Simulation summary

compound; system; method; remark; result
clean copper (111) surface; "reaction HfCp(NMe2)3 → C11H22HfN3* + H* (by C-H scission; HfCp(NMe2)3 = (cyclopentadienyl)tris(dimethylamido)hafnium) at a full inhibitor layer of HCOOH (bound by HCOOH → CHO2* + ½ H2; 6.7 per nm²), less one molecule per cell,, in-plane cell area 1.48 nm², pressure of the gas 10 Pa"; transition-state theory on r2SCAN+rVV10; "not checked against measurements; with estimated vibrations"; "Arrhenius activation energy at 250 °C, relative to the adsorbed state 0.37 eV; log₁₀ of the Arrhenius prefactor for the surface reaction starting from the adsorbed state, in s⁻¹, at 250 °C 13.1; log10[k(250 °C)/s⁻¹] for the adsorbed precursor state reacting 9.5; log10 kr (reverse reaction, kr in s⁻¹) at 250 °C 8.1; log10 γ (γ = reaction probability per collision) at 250 °C -0.4"
amorphous Si3N4 with 4.3 NH2 and 4.3 NH per nm²; "reaction [C8H17O3P]H* + RuO4 → [C8H17O3P]ORuO2(OH)* at a full inhibitor layer of octylphosphonic acid (bound by OctPO3H2 + NH2* → PC8H18O3* + NH3; 4.3 per nm²), less one molecule per cell,, 1.16 nm² cell, gas at 10 Pa"; transition-state theory on optB88-vdW//r2SCAN+rVV10; "not checked against measurements; an unconfirmed saddle; its edge-sharing tetrahedra may be unusually reactive; one patch of a glass that a learned potential made; the reference layer relaxed to a lower form; the slab has a lower form; with estimated vibrations"; "Arrhenius activation energy at 250 °C, relative to the adsorbed state 0.93 eV; log10[k(250 °C)/s⁻¹] for the adsorbed precursor state reacting 3.0; log10 kr (reverse reaction, kr in s⁻¹) at 250 °C -2.9; log10 γ (γ = reaction probability per collision) at 250 °C -9.1"
OH-terminated amorphous SiO2 (4.1 OH nm⁻²); "reaction [C6H4N3]* + Hf(NMe2)4 → NMe2* + [C6H4N3]Hf(NMe2)3 (Hf(NMe2)4 = tetrakis(dimethylamido)hafnium) at a full inhibitor layer of benzotriazole (bound by benzotriazole + OH* → C6H4N3* + H2O; 2.1 per nm²), less one molecule per cell,, in-plane cell area 1.45 nm², pressure of the gas 10 Pa"; transition-state theory on r2SCAN+rVV10; "not checked against measurements; an unconfirmed saddle; one patch of a glass that a learned potential made; the reference layer relaxed to a lower form; the slab has a lower form; with estimated vibrations"; "Arrhenius activation energy at 250 °C, relative to the adsorbed state 0.31 eV; log₁₀ of the Arrhenius prefactor for the surface reaction starting from the adsorbed state, in s⁻¹, at 250 °C 13.1; log10[k(250 °C)/s⁻¹] for the adsorbed precursor state reacting 10.1; log10 kr (reverse reaction, kr in s⁻¹) at 250 °C 2.2; log10 γ (γ = reaction probability per collision) at 250 °C -2.0"
bare amorphous HfO2; "reaction [C6H7N]* + MoCl5 → [C6H7N]·MoCl5 at a full inhibitor layer of aniline (bound by aniline → C6H6N* + H*; 1.7 per nm²), 1.19 nm² cell, gas at 10 Pa"; transition-state theory on HSE06-D3(BJ)//r2SCAN+rVV10; "not checked against measurements; one patch of a glass that a learned potential made; with estimated vibrations"; "Arrhenius activation energy at 400 °C, relative to the adsorbed state 1.54 eV; log10[k(400 °C)/s⁻¹] for the adsorbed precursor state reacting 1.7; log10 γ (γ = reaction probability per collision) at 400 °C -7.9"
hydroxylated m-ZrO2(-111) with 4.5 bridging OH/nm²; "reaction C4H10O3P* + H2 → BuPO3H2 + H* at a full inhibitor layer of butylphosphonic acid (bound by BuPO3H2 + OH* → PC4H10O3* + H2O; 4.5 per nm²), in-plane cell area 1.33 nm², pressure of the gas 10 Pa"; transition-state theory on ωB97M-V//r2SCAN+rVV10; "r2SCAN+rVV10 missed its lab check on layers' densities and losses; an unconfirmed saddle; the reference surface relaxed to a lower form; the saddle may be that of another motion; with estimated vibrations"; "Arrhenius activation energy at 250 °C, relative to the adsorbed state 3.00 eV; log10[k(250 °C)/s⁻¹] for the adsorbed precursor state reacting -18.3; log10 γ (γ = reaction probability per collision) at 250 °C -31.5"
clean tungsten (110) surface; "reaction [C5H7O2]* + HfCp2Me2 → Me* + [C5H7O2]Hf(C5H5)2Me* (HfCp2Me2 = bis(cyclopentadienyl)dimethylhafnium) at a full inhibitor layer of acetylacetone (enol) (bound by Hacac → C5H7O2* + ½ H2; 2.7 per nm²), in-plane cell area 1.48 nm², pressure of the gas 10 Pa"; transition-state theory on optB88-vdW//r2SCAN+rVV10; "not checked against measurements; an unconfirmed saddle; with estimated vibrations"; "Arrhenius activation energy at 250 °C, relative to the adsorbed state 2.12 eV; log10[k(250 °C)/s⁻¹] for the adsorbed precursor state reacting -10.4; log10 kr (reverse reaction, kr in s⁻¹) at 250 °C -2.4; log10 γ (γ = reaction probability per collision) at 250 °C -21.6"
bare TiN(100); "reaction [C4H7O]* + Ru(tmm)(CO)3 → [C4H7O]Ru(tmm)(CO)2* + CO (Ru(tmm)(CO)3 = tricarbonyl(trimethylenemethane)ruthenium) at a full inhibitor layer of butanal (bound by butanal → C4H7O* + ½ H2; 5.6 per nm²), 1.78 nm² cell, gas at 10 Pa"; transition-state theory on r2SCAN+rVV10; "not checked against measurements; an unconfirmed saddle; its electronic state is in doubt; with estimated vibrations"; "Arrhenius activation energy at 250 °C, relative to the adsorbed state 2.84 eV; log₁₀ of the Arrhenius prefactor for the surface reaction starting from the adsorbed state, in s⁻¹, at 250 °C 11.3; log10[k(250 °C)/s⁻¹] for the adsorbed precursor state reacting -16.1"
bare a-Al2O3; reaction Hf(NEtMe)4 → Hf(NEtMe)3* + NEtMe* (Hf(NEtMe)4 = tetrakis(ethylmethylamido)hafnium), in-plane cell area 1.11 nm², pressure of the gas 10 Pa; transition-state theory on ωB97M-V//r2SCAN+rVV10; "r2SCAN+rVV10 missed its lab check on sticking probabilities; an unconfirmed saddle; crowded by its periodic images; includes a rearrangement of the surface; one patch of a glass that a learned potential made; with estimated vibrations"; "Arrhenius activation energy at 250 °C, relative to the adsorbed state 1.33 eV; log10[k(250 °C)/s⁻¹] for the adsorbed precursor state reacting 1.5; log10 of the forward turnover frequency in s⁻¹ at 250 °C, neglecting the reverse reaction 1.5"